First-principles data

According to DFT-PBEsol, the (111) surface plane of Cs2GeI6 [Fm-3m] (6.5 Å slab) has a workfunction of 5.55 eV.